PET-OMat corrected by r²SCAN, by heating in classical dynamics run on vanadium molybdenum fluoride VMoF₆ (space group C2/m, #12) finished: onset temperature of the first change in average crystal symmetry in MD heating runs using a DFT-corrected machine-learning potential = 75 K
PET-OMat corrected by r²SCAN, by heating in classical dynamics run on calcium manganese zirconium fluoride Ca₃MnZr₄F₂₄ (space group Pm3̄m, #221) finished: onset temperature of the first change in average crystal symmetry in MD heating runs using a DFT-corrected machine-learning potential = 225 K